Computed values

Calculations on the removal of one surface atom as CuBr(g) on Br-covered Cu(111) at a coverage of 13.7 Br atoms/nm², starting from the clean surface (0.66 nm² cell) with r²SCAN+rVV10 (remark: not checked against measurements; a rebuilt layer, which a real surface needn't reach; an upper bound) yield a ΔE$_{removal}$ at the most favorable site found, with any ligands drawn from the surface of 3.23 eV.
Calculations on the removal of one surface atom as H2O(g) on (-111) surface of monoclinic HfO$_{2}$, bare at first, then loaded with 3.1 HCl per nm² (1.31 nm² cell) with rev-vdW-DF2//r²SCAN+rVV10 (remark: not checked against measurements; a rebuilt layer, which a real surface needn't reach; an upper bound) yield a ΔE$_{removal}$ at the most favorable site found, with any ligands drawn from the surface of 1.95 eV.
Calculations on the removal of one surface atom as MoOF4(g) on Mo(110), with half a layer of O in threefold hollows (2×1), after adsorbing 10.7 F per nm² (1.12 nm² cell) with rev-vdW-DF2//r²SCAN+rVV10 (remark: not checked against measurements; a rebuilt layer, which a real surface needn't reach; an upper bound) yield a ΔE$_{removal}$ at the most favorable site found, with any ligands drawn from the surface of 1.82 eV.
Calculations on the removal of one surface atom as GeH(g) on initially bare Si0.5Ge0.5(100), with buckled dimers (p(2×2)), after adsorbing 1.6 HCl per nm² (1.23 nm² cell) with HSE06//r²SCAN+rVV10 (remark: not checked against measurements; an upper bound; one random arrangement of the alloy) yield a ΔE$_{removal}$ at the most favorable site found, with any ligands drawn from the surface of 5.86 eV.
Calculations on the removal of one surface atom as SiHF(g) on Si(100)-(2×1), with one H on each dimer atom, after adsorbing 0.8 HF per nm² (1.18 nm² cell) with r²SCAN+rVV10 (remark: not checked against measurements; a rebuilt layer, which a real surface needn't reach; an upper bound) yield a ΔE$_{removal}$ at the most favorable site found, with any ligands drawn from the surface of 4.32 eV.
Calculations on the removal of one surface atom as AlF(g) on F-covered Al(110) at a coverage of 2.2 F atoms/nm², starting from the clean surface (0.90 nm² cell) with rev-vdW-DF2//r²SCAN+rVV10 (remark: not checked against measurements; an upper bound) yield a ΔE$_{removal}$ at the most favorable site found, with any ligands drawn from the surface of 1.79 eV.
With HSE06//r²SCAN+rVV10, we obtain for the removal of one surface atom as GeH(g) on mono-H-terminated Ge(111), one H per top-layer Ge (1.25 nm² cell) (remark: not checked against measurements; an upper bound) a ΔE$_{removal}$ at the most favorable site found, with any ligands drawn from the surface of 5.51 eV.
Calculations on the removal of one surface atom as SO(g) on O-adsorbed monolayer MoS$_{2}$ at a coverage of 0.7 O nm⁻² (1.40 nm² cell) with RPBE//r²SCAN+rVV10 (remark: not checked against measurements; an upper bound) yield a ΔE$_{removal}$ at the most favorable site found, with any ligands drawn from the surface of 2.60 eV.
With RPBE//r²SCAN+rVV10, we obtain for the removal of one surface atom as H2O(g) on initially bare MgO(100) surface at HCl coverage of 8.5 nm⁻² (1.41 nm² cell) (remark: not checked against measurements; a rebuilt layer, which a real surface needn't reach; an upper bound) a ΔE$_{removal}$ at the most favorable site found, with any ligands drawn from the surface of 1.57 eV.
With r²SCAN+rVV10, we obtain for the removal of one surface atom as H2O(g) on silanol-terminated alpha-quartz SiO$_{2}$ (0001) surface (9.7 geminal OH/nm²) after a HF uptake of 1.4 molecules/nm² (1.44 nm² cell) (remark: not checked against measurements; an upper bound) a ΔE$_{removal}$ at the most favorable site found, with any ligands drawn from the surface of 0.70 eV.